Computed values

Formula & System & Functional & Remark & Log10 of the rate constant of the reaction from the adsorbed state in s⁻¹ (250 °C) \\
\hline
amorphous SiO$_{2}$ with 4.1×10¹⁴ OH/cm² & reaction [C2H3O2]* + Hf(NEtMe)4 → NEtMe* + [C2H3O2]Hf(NEtMe)3 (Hf(NEtMe)4 = tetrakis(ethylmethylamido)hafnium) at a full inhibitor layer of acetic acid (bound by AcOH + OH* → C2H3O2* + H2O; 3.4 per nm²), less one molecule per cell,, 10 Pa gas pressure, 1.45 nm² cell & transition-state theory on optB88-vdW//r2SCAN+rVV10 & not checked against measurements; from a constrained structure, not a true saddle; one patch of a glass that a learned potential made; the slab has a lower form; with estimated vibrations & 7.3 \\
amorphous Si$_{3}$N$_{4}$ film surface with NH$_{2}$ and NH site densities of 4.3 and 4.3 nm⁻², respectively & reaction N-H* + Ru(EtCp)(dmpd) → N-Ru(dmpd)* + EtCpH (Ru(EtCp)(dmpd) = (2,4-dimethylpentadienyl)(ethylcyclopentadienyl)ruthenium) at a full inhibitor layer of acetic acid (bound by AcOH + NH2* → C2H3O2* + NH3; 4.3 per nm²), 10 Pa gas pressure, 1.16 nm² cell & transition-state theory on ωB97M-V//r2SCAN+rVV10 & not checked against measurements; a spectator ligand has slipped on or left its metal; its edge-sharing tetrahedra may be unusually reactive; one patch of a glass that a learned potential made; the slab has a lower form; with estimated vibrations & -22.9 \\
amorphous HfO2 with 6.7 OH per nm² & reaction O-H* + HfCp(OMe)3 → O-Hf(OMe)3* + CpH (HfCp(OMe)3 = (cyclopentadienyl)trimethoxohafnium) at a full inhibitor layer of bis(dimethylamino)dimethylsilane (bound by SiMe2(NMe2)2 + H* → SiC4H12N* + C2H7N; 1.7 per nm²), less one molecule per cell,, 1.19 nm² cell, gas at 10 Pa & transition-state theory on rev-vdW-DF2//r2SCAN+rVV10 & not checked against measurements; a higher saddle may lie on the way; one patch of a glass that a learned potential made; with estimated vibrations & 2.7 \\